Computed values

1. surface reaction CH3* + O* ⟶ CH2* + OH* on the Mo(110) slab: RPBE//rev-vdW-DF2 (remark: not checked against measurements) reaction energy (each species adsorbed separately) 0.91 eV
2. clean (0001) surface of ruthenium, reaction SiMe2(nBu)(NMe2) → SiMe2(nBu)* + NMe2* (SiMe2(nBu)(NMe2) = butyl(dimethylamino)dimethylsilane), 1.01 nm² cell: optB88-vdW//r²SCAN+rVV10 (remark: not checked against measurements) reaction energy (from the separated reactants to the adsorbed products, with the surface annealed) -1.97 eV